Calculated properties

an O vacancy near the interface of orthorhombic Hf0.5Zr0.5O2(100) on amorphous SiO2, 0.3 Å into the orthorhombic Hf0.5Zr0.5O2 from interface 1, total charge 0, reaction: the O vacancy + H2 → 2 H on its cations; HISS (remark: one path at one site in one model; the bonds that change differ from those named; not checked against measurements); reverse barrier: 1.84 eV
α-quartz SiO2 (P3221), C on O's site next to interstitial H, charge -1; r2SCAN meta-GGA (remark: such values missed their lab check); initial-state O 1s binding-energy shift from the perfect crystal (one atom 3.1 Å from the defect's centre): -0.87 eV; initial-state O 1s binding-energy shift from the perfect crystal (mean over 2 atoms 3.2 Å from the defect's centre): -1.44 eV; initial-state O 1s binding-energy shift from the perfect crystal (one atom 3.3 Å from the defect's centre): -1.24 eV
amorphous HfO2 and amorphous SiO2 between TiN(001) electrodes with 1.7 more O per nm², O atom (bonded to 3 Hf at 2.07 to 2.19 Å; 4.3 Å into the amorphous HfO2 from the electrode's outer plane) in a stack; LAK ΔSCF on r2SCAN geometries (remark: atoms' shifts narrowly missed their lab check; one small model of the interface; the oxide's binding energies are probably too high); core-level O 1s binding energy (from the Fermi level, calibrated to one measured line): 531.49 eV
amorphous In-Zn oxide (In:Zn = 1:5), Zn atom (bonded to 4 O and 1 H; to 4 O without the defect; 1.86 Å from the defect) at an O vacancy holding one H (charge -1; as H on metal; the missing O was bonded to 4 Zn; nearest metals Zn at 1.8 Å, Zn at 1.9 Å, Zn at 2.1 Å, Zn at 2.7 Å and Zn at 3.1 Å); LAK on r2SCAN geometries (remark: such values missed their lab check; a learned potential made the glass; it may ionize in a larger cell; metals trap two of the electrons, and in HSE06 such forms are almost never as stable as charge +1); quadrupole coupling C_Q of ⁶⁷Zn: 6.8 MHz
hydrolysis of the Si-Si bond in Si(OH)3-SiH3 (a cluster model of silicon) in aqueous solution, associative pathway in pure water, 2 extra explicit H2O; ωB97M-V/SMD//B3LYP-D4 (remark: this method missed its lab check; the change with temperature is unreliable); Gibbs energy barrier at 80 °C (largest rise from the reactants or any minimum reached first): 106.6 kJ/mol; log10 of the Eyring rate per bond in s⁻¹ (80 °C, in pure water): -2.9; Gibbs energy barrier at 160 °C (largest rise from the reactants or any minimum reached first): 123.3 kJ/mol; log10 of the Eyring rate per bond in s⁻¹ (160 °C, in pure water): -1.9
zinc-blende GeSi, yttrium on the silicon site (Y_Si); DD-RSH-CAM (remark: not converged with the cell's size; a charge may not be stable; this method missed its lab check on levels); emission width at 300 K (electron capture at charge 0): 0.30 eV
the aqueous oxidation of the Si-Ge bond of SiHF2-GeH3 (a cluster model of SiGe) by HO2⁻, 3 further explicit waters, etchant at 1 mol/L, multistep oxidation; B3LYP-D4/C-PCM (remark: this method missed its lab check; ωB97M-V's barriers for Ge and SiGe are far above those from measured etch rates); Gibbs energy rise at 25 °C (between the two points that set ωB97M-V's barrier): 24.3 kJ/mol
Si-Cl cleavage reaction between the OH⁻ anion and halogen-etched silicon in aqueous media (cluster model: Si(SiH3)3-Cl), extra explicit H2O: 3, etchant: 1 mol/L, pathway: direct, no adduct; LC-ωPBE-D3(BJ)/SMD//B3LYP-D4 (remark: this method missed its lab check); Gibbs energy of the reactant complex relative to the separated reactants (25 °C): 45.9 kJ/mol; Gibbs energy of the product complex relative to the separated reactants (25 °C): -62.7 kJ/mol
Hf + Au system (two neutral atoms in free space), lowest potential curve found, separated-atom asymptote set to zero; scalar-relativistic Hartree-Fock (remark: not checked against measurements; lacks spin-orbit coupling, which matters here); interaction energy (1.1 Å apart): 186.1 eV; interaction energy (1.2 Å apart): 117.6 eV; interaction energy (1.3 Å apart): 75.37 eV; interaction energy (1.4 Å apart): 48.74 eV; interaction energy (1.5 Å apart): 31.65 eV; interaction energy (1.6 Å apart): 20.64 eV
reaction 7/3 Al(CH3)3(g) + TiF4(g) → TiAl(s) + 4/3 AlF3(g) + 7/2 C2H6(g); optB88-vdW//rev-vdW-DF2 (remark: this method missed its lab check, putting depositions too far uphill); electronic reaction energy: -2.03 eV; reaction free energy with each gas at 1 bar (200 °C): -1.89 eV; reaction free energy with each gas at 1 bar (300 °C): -1.91 eV; reaction free energy with each gas at 1 bar (400 °C): -1.92 eV
Ru(chd)(CO)3 adsorbed on Ru(10-15), chd: 1,3-cyclohexadiene; rev-vdW-DF2 (remark: this method missed its lab check on binding energies; some starts fell apart, so it may be short-lived); harmonic free energy of adsorption at 10 Pa (200 °C): -2.46 eV; harmonic free energy of adsorption at 10 Pa (300 °C): -2.11 eV; harmonic free energy of adsorption at 10 Pa (400 °C): -1.77 eV
amorphous Al2O3 bearing 7.2 fluorine atoms per square nanometer, O atom (bonded to C) of intact adsorbed CO, areal coverage of 0.90 per square nanometer; PBEsol ΔSCF on r2SCAN+rVV10 geometries (remark: its lab check passed, but had no case like this; one small patch, and a learned potential made the glass; the surface is metastable, as it has a lower form; less sure, as electrons probably drifted into a level that the hole pulls down); core-level O 1s binding energy (from the vacuum level of the adsorbate-free surface, calibrated to one measured line): 542.58 eV; core-level O 1s binding-energy shift (relative to the substrate's own line): 4.84 eV
amorphous-phase Ga2O3, O atom (bonded to 3 Ga; 3.27 Å from the defect) at an O vacancy (charge 0; the missing O was bonded to 3 Ga; nearest metals Ga at 1.5 Å, Ga at 1.6 Å, Ga at 2.2 Å, Ga at 3.4 Å and Ga at 3.5 Å); r2SCAN meta-GGA (remark: not checked against measurements; a learned potential made the glass; with the core hole its sign may differ); initial-state O 1s binding-energy shift (relative to its element's mean in the defect-free film): -0.58 eV; initial-state O 1s binding-energy shift (relative to the same atom without the defect): -0.18 eV
gas-phase dissociation AlMe3(OMe2) → AlMe2(OMe2) + CH3; ωB97M-V//ωB97X-D3(BJ) (remark: not checked against measurements); bond dissociation energy at 0 K: 3.83 eV
CH2* → CH* + H* over Ir(111) with a CH precoverage of 7.8 per nm², lateral cell area: 1.03 nm²; RPBE//rev-vdW-DF2; activation barrier from the adsorbed reactant: 0.33 eV; reverse activation barrier from the separately adsorbed products: 0.47 eV
ditantalum carbide (P-3m1), vacancy-assisted silicon migration, replacing tantalum, with a tantalum-site vacancy as its partner; PBEsol on r2SCAN geometries (remark: the same calculation in r2SCAN missed its lab check); activation energy of diffusion at a fixed vacancy concentration: 2.62 eV